Simulation summary

InGaZnO₄ quenched into the amorphous state at 3 K ps⁻¹, Ga atom (bonded to 4 O; 3.48 Å from the defect) at an O vacancy holding one H (charge -1; as H on metal; the missing O was bonded to 3 Ga; nearest metals Ga at 1.9 Å, Ga at 2.4 Å, Ga at 2.5 Å, Ga at 2.7 Å and Zn at 3.4 Å) by LAK on r2SCAN geometries (remark: such values missed their lab check; a learned potential made the glass; it may ionize in a larger cell; metals trap two of the electrons, and in HSE06 such forms are almost never as stable as charge +1) -> ⁷¹Ga quadrupolar coupling constant C_Q 20.8 MHz